Simulation summary

[DFT-PBEsol] ordered Si0.5Ge0.5 in P6_3mc, hexagonal: Voigt–Reuss–Hill shear modulus = 57.24 GPa, Young's modulus E in the Hill approximation = 139.1 GPa, elastic stiffness constant C11 = 165.3 GPa, elastic stiffness constant C12 = 46.43 GPa, elastic stiffness constant C13 = 31.23 GPa
[PBEsol+DMFT] L10 CoNi, optimized from a Cmmm geometry: calculated bandgap = 0.00 eV
[DFT (r2SCAN)] LuBrClI in P-1, triclinic, at the lattice parameters of LaBrClI: calculated direct band gap = 2.868 eV
[hybrid DFT (HSE06)] NbCuAl in Imma, orthorhombic: bulk modulus B = 164 GPa
[DFT (r2SCAN)] Zn6S2Se3Te in Pm, monoclinic: ρ = 5.040 g/cm³, mean nearest-neighbor separation = 2.402 Å, length of lattice vector a = 6.911 Å, unit cell dimension b = 4.004 Å, c lattice constant = 9.774 Å, interaxial angle β in the conventional cell = 90.20 deg
[hybrid DFT (HSE06)] Y4ZrN5 in I4/m, tetragonal: density of electronic states g(E) within roughly 0.2 eV on either side of the Fermi level = 0.126 states/eV per atom
[DFT (r2SCAN)] Pb2HfTiO6 in P4/mmm: formation energy from the elements = -2.68 eV atom⁻¹
[rMS-RPBEl] ScBi in Pm-3m: volume per atom = 25.8 A^3/atom